When normal spinel magnesium aluminate is calculated with LDA, the heat of formation is -3.35 eV atom⁻¹. As measured, MgAl2O4 (Fd-3m) has a formation enthalpy of -552.8 kcal/mol (spinel, 298 K).
We ran a learned potential, on slabs that it relaxed and DFT didn't on orthorhombic Sr3Bi2O (space group Pbam) and found that its mean surface energy γ of the equilibrium morphology (slabs relaxed by ML force field, not by DFT) is 0.626 J m-2, its surface area share of the dominant form in the equilibrium morphology (slabs relaxed by ML potential, not DFT) is 26 %, its Wulff shape flatness (MLIP-relaxed slabs, no DFT relaxation) is 1.11, its Wulff shape elongation (MLIP-relaxed slabs, no DFT relaxation) is 1.12 and its equilibrium morphology sphericity (slabs optimised by ML potential, not by DFT) is 0.95.